formula; case; functional; remark; result
α-quartz SiO2(10-10) with 7.6 vicinal silanols per nm²; "etch step (*O)SiF3 + HF(g) + NH3(g) → *OH + NH3(g) + SiF4(g) (HF breaking the last Si-O back bond, with NH3 as the proton's relay; once the site has reacted with 2 HF), 1.31 nm² cell"; transition-state theory on r²SCAN+rVV10; "this method missed its lab check on barriers; a higher saddle may lie on the way; a proton is already shared or passed in the adsorbed state; the products lie above the transition state"; "log10 k (k in s⁻¹, reaction from the adsorbed state, 25 °C) -9.9; log10 k (k in s⁻¹, reaction from the adsorbed state, 250 °C) -0.2; log10 k (k in s⁻¹, reaction from the adsorbed state, 600 °C) 5.0"
Si(001)-(2×1):H; "reaction SiCl4(g) + H* → SiCl3* + HCl(g) (exchange with a surface group; the two bonds swap partners) at a surface Si atom, periodic surface cell, 2.36 nm²"; transition-state theory on rev-vdW-DF2//r²SCAN+rVV10; "not checked against measurements; another reaction may be faster"; log10 of the surface reaction rate constant in s⁻¹, starting from the adsorbed state, at 800 °C 4.5